[r²SCAN] Ca5Pd6Si6 in Im-3m: electrons per atom (filled shells, Pd 4d) = 9.4, band centre from the Fermi level (filled shells, Pd 4d) = -3.76 eV, electrons per atom (filled shells, Si 3p) = 3.3, band centre from the Fermi level (filled shells, Si 3p) = -3.02 eV
[r²SCAN] Pd3Bi in Pmmn: bulk modulus = 137 GPa